First-principles data

| compound | case | functional | remark | result |
|---|---|---|---|---|
| the gas-phase ion-pair formation e⁻ + SO2F → SO2⁺ + F⁻ + e⁻ | - | B2GP-PLYP-D3(BJ)//ωB97X-D3(BJ) | not checked against measurements | Eth (thermochemical, 0 K) 10.60 eV |
| the reaction CH2NH2* → CHNH2* + H* on Al-terminated Al3Ta(110) | - | optB88-vdW//rev-vdW-DF2 | the same calculation in rev-vdW-DF2 missed its lab check | activation energy from the adsorbed reactant 1.60 eV |
| hydroxylated α-cristobalite SiO2(101) (single silanols, 4.9 OH/nm²) | Hf atom (in C6H18HfN3; bonded to 3 N, and to 2 O of the surface) of the adsorbed product of the step O-H* + HfCp(NMe2)3 → O-Hf(NMe2)3* + CpH, areal coverage of 0.61 per square nanometer | PBEsol ΔSCF on r2SCAN+rVV10 geometries | not checked against measurements; the product may have lower forms; less sure for a transition metal in a compound | Hf 4f7/2 CLS (reference: Hf coordinated to 3 N and 5 C in a free CpHf(NMe2)3 molecule) 0.55 eV |
| aqueous equilibrium [La(H2O)9]³⁺ + C6H5O7³⁻ ⇌ [La(C6H5O7)(H2O)6] + 3 H2O | ligand, in any protonation state: citrate | PBE0-D3(BJ)/SMD//B3LYP-D4 with no outer waters | the same calculation in ωB97M-V/SMD missed its lab check; the method's mean absolute error on like measurements is 8.8 log units | log10 K_assoc at T = 25 °C 16.1 |
| rutile TiO2 supercell (8 formula units) with 2 In and 2 Sb substituting for Ti atoms | most stable of the configurations tested, unstressed, monoclinic Cm, axes as in ideal rutile with a ≤ b | PBEsol | not checked against measurements | lattice parameter a 4.690 angstrom; b 4.690 angstrom; unit-cell edge length c 3.088 angstrom; volume per formula unit 33.97 Å³; greatest deviation of any interaxial angle from 90° 0.6 ° |
| a free-standing (001) film of 5 cation layers cut from α-PbO2-type (Pbcn) SnO2 | indexed on a 4.7 × 5.7 × 5.2 Å cell, bare | r2SCAN+rVV10 | not checked against measurements | mean surface M–(μ_2-O) bond distance 1.99 angstrom; avg. Bader charge of surface O (CN = 2) -1.20 e; mean surface M–(μ_3-O) bond distance 2.13 angstrom; avg. Bader charge of surface O (CN = 3) -1.26 e |
| amorphous In-Ga-O with In:Ga = 1:2 | In atom (neighbours O at 2.02, 2.08, 2.15, 2.16 and 2.24 Å; nearest metal Ga at 3.35 Å; 3.83 Å from the defect) at an O vacancy (charge +1; the missing O was bonded to 1 In and 2 Ga; nearest metals Ga at 1.5 Å, Ga at 2.1 Å, In at 2.2 Å, Ga at 3.4 Å and Ga at 3.4 Å) | HSE06 on r2SCAN geometries | a learned potential made the glass; this form is never the stable one in HSE06 | s-orbital spin population in the atom's PAW sphere 0.000 electrons; p-electron spin moment of the atom within its PAW sphere 0.000 electrons; d-orbital spin population in the atom's PAW sphere 0.000 electrons |
| bond scission of adsorbed CH3C(O)CHC(CH2)O that gives CH2C(O)CHC(CH2)O* and H* on ruthenium (10-11) | - | optB88-vdW//rev-vdW-DF2 | not checked against measurements | reaction energy with each species adsorbed separately -0.42 eV |